With MS2, we obtain for GaAlN2 (space group P3m1) ((0001) in-plane biaxial strain of -0.5%) a calculated energy band gap of 2.64 eV. Calculations on Sn2SSe (space group Pmm2) with GGA-PBEsol yield an average volume per atom of 25.2 Å^3/atom. Calculations on HInO2 (space group Pa-3) (started as P213) with SevenNet-l3i5 (machine-learned potential) yield a ΔEf of -1.34 eV atom⁻¹. Calculations on Sc3AlN4 (space group R-3m) (-1% uniaxial strain along [11-20]) with GGA-PBE yield an energy difference ΔE with respect to the unstrained lattice of 1.276 meV/atom and a σ (uniaxial, tension positive) of -3.667 GPa. Calculations on V2Sn2S7Se (space group P3m1) (uniaxially strained by -1% along [11-20]) with PBE+D3(BJ) yield an average volume per atom of 19.9 Å^3/atom. With DFT-LDA, we obtain for SbAsV2O8 (space group P1) (remark: doubtful) a me* of 2.50 m_0. With rigid-ion Morse (force field), we obtain for ilmenite ZnSnO3 a lowest zone-center optical phonon frequency (negative if imaginary) of 128.9 cm-1. With AM05, we obtain for Ba4SnZr5O15 (space group Cmmm) a calculated energy band gap of 3.05 eV. Calculations on rock-salt HgO with revPBE (remark: doubtful) yield a N(E) within ~0.4 eV of EF of 0.170 states/eV per atom. Calculations on FeRhPtAl (space group Pmmm) with GGA-PBEsol yield a N(E) within ~0.2 eV of EF of 0.821 states/eV per atom, an average vF of 2.834 10⁵ m/s, a near-EF spin polarization of -69.59 % and a maximum atom-resolved spin moment of 2.990 μ_B. Calculations on YScTa2O8 (space group P2) ((001) in-plane biaxial strain of +1.5%) with DFT-LDA yield a me* of 1.80 m_0. Calculations on Hf3GeSi2N8 (space group Pm) with GGA-PBEsol (remark: doubtful) yield a ΔEf of -1.08 eV atom⁻¹. With PBE+U, we obtain for BiMnCo2O6 (space group Cmcm) an a of 7.956 Å, a b-axis length of 12.33 Å and a lattice parameter c of 5.460 Å. With GGA-PBE, we obtain for In2YAlN4 (space group P3m1) an average volume per atom of 15.3 Å^3/atom. With HSEsol, we obtain for HfZrTi2O8 (space group Pmmm) (-1% biaxial strain in the (001) plane) a calculated smallest valence-to-conduction band gap at the same k-point of 3.384 eV. Calculations on alpha-GaN with AM05 yield a calculated smallest valence-to-conduction band gap at the same k-point of 1.984 eV. As measured, it has a band gap of 3.44 eV (hexagonal, 298 K).